Computed values

Pb3HfSn2O9 [No. 65] / SevenNet-0 (machine-learned potential) / volume: 14.2 Å³ per atom